PET-OMAD-S (machine-learned potential) gives Cd5ZnS5Se [P3m1] a bulk elastic modulus of 60 GPa.